Simulation summary

CsRbAu2 (space group Fm-3m), carriers: holes; a thermal average over PBEsol's bands (fitted to HSE06's, with spin-orbit coupling); hole conductivity effective mass (HSE06 bands): 0.177 m0